Simulation summary

formula  space group  case  theory  volume per atom [Å³/atom]
HgPb2SnTe4  P2/m  -  MACE-MPA-0 (machine-learned potential)  33.0
GaAlSe2  No. 140  +0.5% biaxial strain in the (001) plane  PET-MAD-S 1.6 (machine-learned potential)  24.3